reaction Ru(PhEt)(chd)* → Ru(cyclo[C(CHCH3)CHCHCHCHCH])(chd)* + H* on Ru(0001) precovered with 7.5 CO per nm², 1.59 nm² cell, PhEt: ethylbenzene, chd: 1,3-cyclohexadiene / harmonic transition-state theory on RPBE//rev-vdW-DF2 (remark: the barrier may be too high, as the path starts above the reactants' lowest state; any barrier to entering the layer is left out; may be too fast, as any rise to the separated fragments isn't counted) / log10 of the reaction probability per collision from the gas (300 °C, if the layer doesn't block it): -29.3
Ta2C (P-3m1), interstitial Os / optB86b-vdW on r2SCAN geometries (remark: not checked against measurements; a lower, disordered structure isn't counted) / solution energy (against bulk Os): 6.95 eV
aqueous [Sb(C3H2O4)(OH)4]⁻, octahedral, singlet, ligand bound by 2 carboxyl O; ligand, in any protonation state: malonate / B3LYP-D4/C-PCM with no outer waters / bond length from Sb to the ligand's carboxyl O: 2.085 Å / shortest bond length from Sb to hydroxide: 1.983 Å / longest bond length from Sb to hydroxide: 1.995 Å
amorphous phase of InGaZnO4 (3 K/ps quench), O atom (bonded to 1 In, 1 Ga and 1 Zn; 2.73 Å from the defect) at an O vacancy holding one H (charge -1; as H on metal; the missing O was bonded to 1 In, 1 Ga and 2 Zn; nearest metals Zn at 1.3 Å, Ga at 1.9 Å, Zn at 1.9 Å, In at 2.6 Å and Ga at 3.2 Å) / r2SCAN (remark: not checked against measurements; a learned potential made the glass; it may ionize in a larger cell; metals trap two of the electrons, and in HSE06 such forms are almost never as stable as charge +1; without the cell's charged background, about 0.2 eV higher per unit of positive charge; with the core hole its sign may differ) / initial-state O 1s binding-energy shift (relative to its element's mean in the defect-free film): -0.50 eV / initial-state O 1s binding-energy shift (relative to the same atom without the defect): -0.22 eV
aluminum adatom on palladium (100) / r2SCAN+rVV10 (remark: this method missed its lab check on metal adatoms; the slab's magnetism may be an artefact) / adsorption energy from the free atom (negative if bound): -5.746 eV
the reaction AlCl3* → AlCl2* + Cl* on Al-terminated θ-CuAl2(001) precovered with 6.8 I per nm², 1.46 nm² cell / harmonic transition-state theory on r2SCAN+rVV10//rev-vdW-DF2 (remark: the same calculation in rev-vdW-DF2 missed its lab check on clean surfaces' barriers; the saddle has no imaginary mode on a rigid slab; the surface itself rearranges; the layer rearranges into a higher form than its reference, and a lower one may exist; any barrier to entering the layer is left out; may be too fast, as any rise to the separated fragments isn't counted) / log10 of the reaction probability per collision from the gas (300 °C, if the layer doesn't block it): -8.1
fluorinated bixbyite In2O3(111), with 10.1 F per nm², recoil ejection of InF from the surface, kick along the outward normal to the group InF as a whole with ligands that it shared with its neighbours, which has 2 In-O, 3 In-F and 1 F-In bonds to the surface and whose In lies 1.32 Å below the highest atom, 1.78 nm² cell at 0 K, one trajectory after a recoil of 11.77 eV, the departing fragment being the kicked atoms with any ligands that hung on them, less any that have broken away / r2SCAN molecular dynamics / rise of the departing fragment (at 120.39 fs): 3.50 Å / rise of the departing fragment (at 155.01 fs): 4.04 Å / rise of the departing fragment (at 189.98 fs): 4.52 Å
pre-reaction complex of the gas-phase protolysis RhCl(PF3)2 + (CH3)2NNH2 → Rh(CH3N(CH3)NH)(PF3)2 + HCl, singlet / r2SCAN-D4//ωB97X-D3(BJ) (remark: not checked against measurements) / enthalpy at 298 K relative to the separated reactants: -159.9 kJ/mol
zinc-blende AlAs (F-43m), interstitial P, charge -1, no free-carrier scattering, 1e20 defects/cm³ / PBEsol (partly with r2SCAN force constants) + T-matrix and Boltzmann transport (remark: the same calculation in r2SCAN missed its lab check on dopants that give free carriers; the defect's scattering is probably a little low; from a small supercell, whose images affect the defect strongly) / lattice thermal conductivity at 300 K (with only the defect's force-constant change, as if it had no mass): 25.4 W/(m K)
clean anatase-TiO2(101) slab, Si atom (bonded to 3 H and N) of intact adsorbed SiH3(NiPr2), coverage 0.86 per nm² / r2SCAN ΔSCF on r2SCAN+rVV10 geometries (remark: its lab check passed, but had no case like this) / core-level Si 2p3/2 binding energy (from the vacuum level of the adsorbate-free surface, calibrated to one measured line): 106.28 eV
H_i near the SiO2/Si-strained Si0.75Ge0.25(001) interface, 1.0 Å into the amorphous SiO2 from interface 2, bonded to 1 O at charge +1, bonded to 1 Si at charge -1, Fermi level at the VBM of Si0.75Ge0.25, against H2 molecules / HSE06 (remark: one site in one model; its rebonding leaves an atom further out short of a bond; not checked against measurements) / formation energy (charge 0): 1.37 eV
CMo2 (Pbcn, #60), Pd diffusion via vacancies, on Mo's site, paired with a vacancy of Mo, axes a < c < b / r2SCAN / Bader charge of Pd (in the lowest state): -0.07 e / magnetic moment of Pd (in the lowest state): 0 μB / relaxation volume (in the lowest state): -4.3 Å³ / shortest Pd-C distance (in the lowest state): 2.09 Å
Cu3Sn (Pmmn, #59), brittle cleavage parallel to the (001) crystallographic plane, D0a structure, axes b < c < a, cut between atomic planes 1.51 Å apart, with Sn outermost on both sides / PBEsol on rescaled r2SCAN geometries (remark: not checked against measurements) / relaxed work of separation (both faces together, in the 1×1 cell): 1.934 J/m² / rigid work of separation (both faces together, unrelaxed): 2.01 J/m² / peak traction (in rigid separation, estimated at r2SCAN's peak opening): 13.2 GPa
H2 adsorbed on Al/Ir-terminated IrAl(110) precovered with 8.8 CH3 per nm², 1.02 nm² cell / optB88-vdW//rev-vdW-DF2 (remark: the same calculation in rev-vdW-DF2 missed its lab check on clean surfaces) / adsorption energy (negative if bound): -0.08 eV
the aqueous cleavage of the Si-Ge bond of Si(GeH3)2(OH)-GeH3 (a cluster model of SiGe) by F⁻ with NH4⁺, 3 further explicit waters, etchant at 1 mol/L, its parts already together, associative path / LC-ωPBE-D3(BJ)/SMD//B3LYP-D4 (remark: this method missed its lab check; the vibrations don't confirm a saddle) / Gibbs energy of the first transition state relative to the separated reactants (Si-F forms, 25 °C): 45.0 kJ/mol
Si0.5Ge0.5(100)(2×1) surface with one chlorine atom bonded to each end of every dimer, I atom (bonded to Ge of the surface) of reacted SiH2I2 (split into ClH2ISi (with Cl from the slab, with no bond to the surface) and I (on Ge)), coverage 0.82 per nm² / PBEsol ΔSCF on r2SCAN+rVV10 geometries (remark: its lab check passed, but had no case like this; one random arrangement of the alloy; other products may be lower) / core-level I 3d5/2 binding energy (from the vacuum level of the adsorbate-free surface, calibrated to one measured line): 624.91 eV